Computed values

| compound | space group | system | method | computed electronic band gap [eV] |
|---|---|---|---|---|
| CaAgP | P63/mmc | - | HSE | 0.9 |
| BeCd3Te3S | #8 | on the lattice of BeZn3Te3S | HSE | 2.2 |